Calculated properties

Calculations on AlH3(N(CH3)3)* dissociation to AlH3* and N(CH3)3* on an iridium (111) surface precovered with 6.8 Cl nm⁻² (slab area 1.03 × 10⁻¹⁴ cm² per cell) with r²SCAN+rVV10//rev-vdW-DF2 (remark: the same calculation in rev-vdW-DF2 missed its lab check on clean surfaces' barriers; only an estimate, as no saddle converged; the clean surface's value is doubtful) yield a coverage-induced shift of the transition-state energy from its clean-surface value, both relative to the gas phase of 0.10 eV.
Calculations on the reaction Ru(Me-amd)2(CO)2* → Ru(CH3NC(CH3)NCH2)(Me-amd)(CO)2* + H* on Ru(0001) precovered with 5.7 NH per nm² (1.59 nm² cell, Me-amd: N,N'-dimethylacetamidinate) with RPBE//rev-vdW-DF2 (remark: the clean surface was searched harder than the layer) yield a coverage-induced shift of the transition-state energy from its clean-surface value, both relative to the gas phase of 1.79 eV.
With RPBE//rev-vdW-DF2, we obtain for the reaction Mo(CH2CHCH2)Cp(CO)2* + O* → MoCp(CO)2* + CH2CH(CH2)O* on Mo(321) precovered with 10.8 O per nm² (slab area 1.67 × 10⁻¹⁴ cm² per cell) (remark: the barrier may be far too high, as the path may not begin at the reactant's lowest pose; the surface itself rearranges; the program warned about an electronic state; the layer rearranges into a higher form than its reference, and a lower one may exist; the path's real top is probably higher; the clean surface's value is doubtful; the clean surface was searched harder than the layer; only an estimate, as no saddle converged; it binds differently on the clean surface; the clean surface's cell may differ in width; further bonds break past the saddle) a coverage-induced shift of the transition-state energy from its clean-surface value, both relative to the gas phase of 7.33 eV.
Calculations on CH3OH* → CH3* + OH* on CH2CHCH2/Rh(111) (CH2CHCH2 precoverage = 3.0 nm⁻²) (slab area 1.01 × 10⁻¹⁴ cm² per cell) with RPBE//rev-vdW-DF2 (remark: a lower path, on which other bonds change too, may exist; it binds differently on the clean surface) yield a coverage-induced shift of the transition-state energy from its clean-surface value, both relative to the gas phase of 0.62 eV.